Simulation summary

When Bi2 Br1 O4 Sm1 (P4/mmm, tetragonal) is calculated with HSEsol (remark: 4f levels left out), the computed least direct gap is 2.76 eV and the computed band gap with spin-orbit coupling is 1.87 eV. When the (230) face of Ga2 Ge1 Mg1 N4 (Pmn2₁, orthorhombic) is calculated with r2SCAN+rVV10, the surface energy is 2.05 J/m2. When F32 Ni3 Y8 Zn1 (C2/m, monoclinic) is calculated with r2SCAN+U, the bulk modulus is 96 GPa. When Bi1 Sc1 Se3 (P2₁/m, monoclinic) is calculated with r2SCAN+rVV10, the density is 5.95 g/cm³, the energy above competing phases is 35 meV/atom and the cohesive energy is 4.15 eV/atom. When Al4 Ir3 (R3̄m, rhombohedral) is calculated with r²SCAN, the net magnetic moment is 0.00 μB/atom. We ran r²SCAN on the (130) face of Cd2 Dy1 Pd1 (Cmcm, orthorhombic) and found that its surface energy is 1.09 J/m2. We ran r2SCAN+rVV10 on the (01-13) surface of Sc3Ni2Ir (P-3m1) and found that its work function is 3.68 eV. We ran r²SCAN on the (103) surface of Ba15SrCu32O32 (I-4m2) and found that its surface energy is 0.75 J/m2. When the (100) surface of MgZnGe (Pnma) is calculated with r²SCAN, the adsorption energy of whole CH4 in r2SCAN is -0.09 eV. When the (010) surface of Sr3In3Al2 (Cmcm) is calculated with r²SCAN (remark: on (010), N next to Sr, H to In and Sr), the barrier to splitting adsorbed NH3 in r2SCAN is 1.14 eV, the barrier to splitting gaseous NH3 in r2SCAN is 0.38 eV and the transition-state energy for splitting NH3 in r2SCAN is 0.38 eV. We ran r2SCAN+rVV10 on As1 Cr1 O4 (Pnma, orthorhombic) and found that its volume is 11.0 Å³/atom. We ran r²SCAN on the (11-20) surface of Pd4ZnAl3 (R-3m) and found that its adsorption energy of whole H2S in r2SCAN is -0.28 eV. We ran r²SCAN on Ag1 In1 Ti4 (Cmmm, orthorhombic) and found that its net magnetic moment is 0.00 μB/atom. We ran r2SCANh on Li16Tl15AgZn16S32 (P1) and found that its volume is 20.9 Å³/atom. We ran r2SCAN+rVV10 on Cu2 Ge1 Mg1 Te4 (I4̄2m, tetragonal) and found that its density is 5.44 g/cm³, its energy above competing phases is 31 meV/atom and its cohesive energy is 3.33 eV/atom. When the (151) surface of Sc2NiIn2Sn4 (Cmmm) (no spin) is calculated with r2SCAN+rVV10, the surface energy is 1.10 J/m2.